r2SCAN predicts that an O atom (bonded to 1 Ga and 2 Zn; 3.80 Å from the defect) at an O vacancy holding two H (charge +2; as one H on metal and a hydroxyl; the missing O was bonded to 1 In, 1 Ga and 2 Zn; nearest metals Ga at 1.8 Å, Zn at 2.1 Å, In at 2.3 Å, Zn at 2.5 Å and Zn at 3.3 Å) in InGaZnO4 (amorphous, quench rate = 270 K/ps) (remark: such values missed their lab check; a learned potential made the glass) has a ¹⁷O quadrupolar coupling constant C_Q of 4.28 MHz and an asymmetry parameter of the nuclear quadrupole interaction of 0.52.